DFT results

Crystal & Symmetry & Theory & Remark & Result \\
\hline
Rb$_5$LiNiSi$_2$O$_8$ & C2/c, #15 & r2SCAN+U & - & shortest Si–O bond length 1.62 Å; shortest Ni–O bond length 1.90 Å; shortest Li–O bond length 1.93 Å; shortest Rb–O bond length 2.78 Å \\
Nb$_3$VO$_8$ & Cm, #8 & r2SCAN+U & - & μ$_{0M}$ 0.22 T; spin polarization ratio at the Fermi level 49 % \\
V$_3$CoNi$_{12}$ & P4/mmm, #123 & r2SCAN meta-GGA & - & ⟨V$_{Bader}$⟩(V) 9.0 Å^3; ⟨V$_{Bader}$⟩(Co) 10.6 Å^3; ⟨V$_{Bader}$⟩(Ni) 11.3 Å^3 \\
KFeGaF$_6$ & C2/c, #15 & r2SCAN+U & - & asymptotic Curie temperature -0.19 K \\
K$_4$LiCe$_3$Se$_8$ & R$\bar{3}$m, #166 & HSE06 hybrid DFT & - & maximum magnitude of the atomic-sphere moment μ(Ce) 0.99 μ_B \\
CaLa$_2$Te$_4$ & I$\bar{4}$2d, #122 & r2SCAN+rVV10 & - & electron effective mass m$_n$* (density of states) 0.55 m₀; electron effective density of states (Nc) at room temperature 1e+19 cm⁻³; energy difference between the first and second conduction bands 0.05 eV; hole effective mass m$_h$* 0.73 m₀; hole density-of-states effective mass 2.7 m₀; effective density of states in the valence band at room temperature 1.1e+20 cm⁻³ \\
Ba$_3$AgSi$_2$O$_8$ & C2/m, #12 & r2SCAN shifted to the HSE06 gap & - & a-axis refractive index at 589 nm 2.06; refractive index at 589 nm for light polarized along b 1.90; n(589 nm, E ⊥ ab) 2.88 \\
PbZn4SiTeO10 & Pnma & r2SCAN meta-GGA & - & volume per atom 12.4 Å3/atom \\
Ta$_3$VCr$_8$ & P3m1, #156 & r2SCAN meta-GGA & - & intensity reflection coefficient at 450 nm 63 %; intensity reflection coefficient at 550 nm 63 %; intensity reflection coefficient at 633 nm 61 %; intensity reflection coefficient at 650 nm 61 % \\
Na$_3$DyEr$_2$S$_6$ & C2/m, #12 & HSE06 hybrid DFT & 4f levels left out & calculated smallest direct band-gap energy E$_g$,dir 3.64 eV \\
La$_2$Cu$_4$ZnGa$_3$ & P$\bar{4}$m2, #115 & r2SCAN meta-GGA & - & partial DOS of La 5d states at E$_F$ per eV and La atom 1.31; partial DOS of La 4f states at E$_F$ per eV and La atom 0.095; partial DOS of Cu 3d states at E$_F$ per eV and Cu atom 0.15; partial DOS of Zn 3d states at E$_F$ per eV and Zn atom 0.012; partial DOS of Ga 4s states at E$_F$ per eV and Ga atom 0.041; partial DOS of Ga 4p states at E$_F$ per eV and Ga atom 0.76 \\
Li$_2$UPu$_3$S$_6$ & C2/m, #12 & r2SCAN meta-GGA & - & magnitude of m$_s$(U) with SOC 2.36 μ_B; magnitude of m$_s$(Pu) with SOC 4.71 μ_B \\
Zr$_4$AuGeC$_2$ & P$\bar{6}$m2, #187 & r2SCAN meta-GGA & - & Drude plasma frequency 3.40 eV; Fermi-surface rms average of v$_F$ 4.16 ×10⁵ m/s; figure of merit ρ$_{0λ}$ 19.6 ×10⁻¹⁶ Ω m²; minimum plasma energy ħω_p 1.96 eV; ω$_p$,max 3.93 eV; product of bulk resistivity and mean free path (ρ$_{0λ}$) along the optimal axis 15.3 ×10⁻¹⁶ Ω m² \\
Nb$_2$Ga & I4/mcm, #140 & r2SCAN meta-GGA & - & electric field gradient (EFG) V$_{zz}$ at niobium nuclei -3.72 ×10²¹ V/m²; η$_Q$(Nb) 0.73; Nb quadrupolar coupling constant C$_Q$ (absolute value) 28.8 MHz; Nb NQR frequency ν$_{NQR}$ (highest line) 4.58 MHz; electric field gradient (EFG) V$_{zz}$ at gallium nuclei 6.83 ×10²¹ V/m²; η$_Q$(Ga) 0.00 \\
Ca3O2(AsO4) & Cmc21 & r2SCAN shifted to the HSE06 gap & - & refractive index n (λ → ∞) 1.94; electronic contribution to the dielectric constant 3.75; refractive index n (λ = 589 nm) 2.26; Δn (long-wavelength limit) 0.609; birefringence at a wavelength of 589 nm 1.320; direct absorption onset at α = 1 μm⁻¹ 2.48 eV \\
FeRh$_6$Zn & P4/mmm, #123 & r2SCAN meta-GGA & - & shortest Fe–Rh bond length 2.66 Å; nearest-neighbour Rh–Rh distance 2.66 Å; shortest Rh–Zn bond length 2.68 Å \\